Simulation summary

Q: What does MACE-MPA-0 (machine-learned potential) give for a (110)-oriented surface of Fe5Co4 in I4/mmm (17.8-Å-thick slab)?
A: The surface energy σ is 2.4 J/m2.

Task: estimate the DFT (PBEsol) result for P_Se (site 4 of 4) in MgZn2Se2Te in P3m1 (site fraction 1/12).
Answer: theoretical largest gap near E_F 0.757 eV and theoretical HOMO-LUMO energy gap ΔE_HL 0.000 eV

Task: estimate the DFT (PBEsol) result for LiAlS2 in I-42d.
Answer: cell length a 5.581 Å, lattice parameter c 10.14 Å, theoretical density 2.063 g cm⁻³, nearest-neighbor distance averaged over all atoms 2.305 Å and average distance between Al and its 4 nearest neighbours 2.262 Å

Task: estimate the r2SCAN meta-GGA result for P substituting for C in Ti3AlC2 in P63/mmc (1 in 16).
Answer: cell length a 3.095 Å, lattice parameter c 18.66 Å, ⟨d⟩ from the doped site to its 6 NNs 2.288 Å and relative variation of the volume per atom 1.859 %

Q: What does HSE06 hybrid DFT give for neutral V_Mg (next to 4 Mg and 12 Zn) in Mg3RuZn8 in P3m1 (supercell size: 36 atoms, reference: pure elements) (remark: doubtful: it includes the strain energy of another functional's geometry)?
A: The formation energy is 1.4 eV.

In the lab, CaF2 (Fm-3m) shows an exciton binding energy of 1 eV (single crystal, from exciton peak to conduction band bottom, spectra accuracy about 0.6 eV, X-ray emission/quantum yield spectra).
Q: What does HSE06+BSE give for CaF2 in P4_2/mnm (remark: doubtful: differences from other cells or methods may come from unequal k-meshes, smearings or other settings)?
A: The lowest direct exciton binding energy is 1.522 eV and the energy of the first bright exciton is 7.667 eV.

Task: estimate the optB88-vdW result for Br_Te (site 3 of 3) in a sheet of HfZr2Se3Te3 (site fraction 1/9) (remark: doubtful: it includes the strain energy of another functional's geometry).
Answer: energy of substitution -1.2 eV

Q: What does r2SCAN+rVV10 give for neutral v_N in V4CP2N in P-3m1 (supercell size: 32 atoms, reference: pure elements)?
A: The formation energy is 1.8 eV.

Task: estimate the r2SCAN meta-GGA result for Sc3Zn2Ga in P-3m1.
Answer: cell length a 4.710 Å and lattice parameter c 5.779 Å

Q: What does HSE12s give for the (11-20) surface of Hf2PtNiSi2 in R3m (4.2 Å film)?
A: The ionization potential (IP) is 3.9 eV.

Task: estimate the rVV10 result for a two-dimensional crystal of Hf3TiS5Se3 in Cm (1 layer thick).
Answer: cleaving energy 0.4 J/m2

Task: estimate the r2SCAN meta-GGA result for Ta2Pd9Zn in P4/mmm (remark: doubtful).
Answer: N(E) within ~0.4 eV of E_F 0.450 states/eV per atom